{"formula": "monoclinic Y2Ru2Si2C", "sg": "C2/m, no. 12", "case": "(001)-oriented surface, Si termination above Ru", "xc": "r2SCAN meta-GGA", "vertical relaxation of surface silicon (negative towards the centre of the slab) [angstrom]": 0.01}